DFT results

KSr2RuO5 (Immm, orthorhombic)
functional: DFT (PBEsol)
remark: not the ground state; without LO-TO splitting
top zone-centre optical mode: 622 cm^-1

Ti3Ru3Ni2Al2 (Amm2)
functional: DFT (PBEsol)
remark: without LO-TO splitting
top zone-centre optical mode: 378 cm^-1

KTl2Br3 (Immm, orthorhombic)
functional: DFT (PBEsol)
remark: without LO-TO splitting
top zone-centre optical mode: 116 cm^-1

Ba2SiO2S2 (P21/m, monoclinic)
functional: DFT (PBEsol)
remark: without LO-TO splitting
top zone-centre optical mode: 884 cm^-1

Cu2Ni3Ge2 (R-3m, rhombohedral)
functional: DFT (PBEsol)
remark: without LO-TO splitting
top zone-centre optical mode: 300 cm^-1

NbAu (Cmme)
functional: DFT (PBEsol)
remark: without LO-TO splitting
top zone-centre optical mode: 241 cm^-1

BeTl2GeTe4 (I-42m)
functional: DFT (PBEsol)
remark: without LO-TO splitting
top zone-centre optical mode: 411 cm^-1

Y6Al2C (Fm-3m, cubic)
functional: DFT (PBEsol)
remark: without LO-TO splitting
top zone-centre optical mode: 452 cm^-1

Mn2Zn5 (C2/c, monoclinic)
functional: PET-OMat-S (machine-learned potential)
remark: not the ground state; without LO-TO splitting
top zone-centre optical mode: 229 cm^-1

V9Cu (Cmmm, orthorhombic)
functional: MACE-MPA-0 (machine-learned potential)
remark: without LO-TO splitting
top zone-centre optical mode: 261 cm^-1

MgYGe (I4/mmm, tetragonal)
functional: PET-OMAD-S (machine-learned potential)
remark: without LO-TO splitting
top zone-centre optical mode: 287 cm^-1

Ta2NiSi2 (C2/m, monoclinic)
functional: MACE-MPA-0 (machine-learned potential)
remark: without LO-TO splitting
top zone-centre optical mode: 471 cm^-1